Simulation summary

elpasolite cesium sodium bismuth chloride; HSE06+D3; computed direct band gap 4.89 eV
B2 cesium chloride; r2SCAN+rVV10 (remark: of the electrons alone, at long wavelengths); optical refractive index 1.67; birefringence Δn 0.000; vs experimental value: refractive index = 1.6418 (cubic, at 589 nm, 298 K)